Computed values

crystal, case, theory, remark, result
defect complex of an oxygen vacancy and an added nitrogen atom near the a-Al₂O₃/a-InGaZnO₄ heterointerface, "in the amorphous InGaZnO₄, 2.5 Å away from interface 2", r²SCAN, one site in one model; a metastable level in HSE06; the glass itself may hold the carrier; includes a wider rearrangement of the stack; the same calculation in HSE06 missed its lab check, "ε(+2/+1) − E_VBM, a-InGaZnO₄ 1.24 eV; ε(+1/0) − E_VBM, a-InGaZnO₄ 1.48 eV; ε(0/-1) − E_VBM, a-InGaZnO₄ 0.55 eV"
V_O + NH complex near the a-SiO₂/a-InGaZnO₄ interface, "in the amorphous SiO₂, 5.6 Å away from interface 1", TASK, one site in one model; one charge is only metastable; the same calculation in HSE06 missed its lab check, "ε(+2/+1) − E_VBM, a-InGaZnO₄ -0.37 eV"